{"formula": "monoclinic TlThTe₂Br", "sg": "P2₁/m", "xc": "PBEsol", "enthalpy of formation [eV per atom]": -1.05}
{"formula": "trigonal WNb₆CN₆", "sg": "P3m1", "xc": "HSE06", "enthalpy of formation [eV per atom]": -1.10}
{"formula": "β-PbO₂", "measured": "formation enthalpy -277.4 kJ/mol (plattnerite, 298.15 K)", "xc": "r2SCAN+rVV10", "remark": "doubtful: it includes the strain energy of another functional's geometry", "enthalpy of formation [eV per atom]": -1.11}
{"formula": "orthorhombic IrTiGe", "sg": "Pnma", "xc": "PET-OMat-S (machine-learned potential)", "enthalpy of formation [eV per atom]": -0.72}
{"formula": "cubic GaCoFeTi", "sg": "F4̄3m", "xc": "LDA", "remark": "doubtful: it includes the strain energy of another functional's geometry", "enthalpy of formation [eV per atom]": -0.52}
{"formula": "tetragonal GaNi₅Se₂", "sg": "I4/mmm", "xc": "MS0", "remark": "doubtful: it includes the strain energy of another functional's geometry", "enthalpy of formation [eV per atom]": -0.35}
{"formula": "tetragonal Bi₃Ca₄SbSe₈F₄", "sg": "I4mm", "xc": "SevenNet-l3i5+D3(BJ) (machine-learned potential)", "enthalpy of formation [eV per atom]": -1.76}
{"formula": "trigonal Sn₄HfS₂Se₈", "sg": "P3m1", "xc": "vdW-DF2", "remark": "doubtful: it includes the strain energy of another functional's geometry", "enthalpy of formation [eV per atom]": -0.41}
{"formula": "tetragonal Sn₂CuPdLa", "sg": "P4/nmm", "xc": "HSE06", "remark": "doubtful: it includes the strain energy of another functional's geometry", "enthalpy of formation [eV per atom]": -0.78}
{"formula": "MgLa3Y2", "sg": "P4/mmm", "xc": "r2SCAN", "remark": "doubtful: it includes the strain energy of another functional's geometry", "enthalpy of formation [eV per atom]": 0.02}
{"formula": "tetragonal CsIBrF", "sg": "I4/mmm", "xc": "r2SCAN+rVV10", "enthalpy of formation [eV per atom]": -1.69}
{"formula": "monoclinic GaZnMgPN₄", "sg": "Pc", "xc": "PET-OMAD-S+D3(BJ) (machine-learned potential)", "enthalpy of formation [eV per atom]": -0.81}